Computed values

At the HSE06 ΔSCF on r2SCAN+rVV10 geometries level, an F atom (in F4W; bonded to W; F-W 1.85 Å) of the adsorbed product of the step WF5* → WF4* + F* (earlier: WF6 dissociates at its bond to F) on clean (-111)-oriented monoclinic HfO2 surface (areal coverage of 0.76 per square nanometer) (remark: not checked against measurements; the product may have lower forms; less sure, as electrons probably drifted into a level that the hole pulls down) shows a chemical shift ΔEb of the fluorine 1s binding energy relative to fluorine bonded to tungsten in WF6 vapour of -2.78 eV.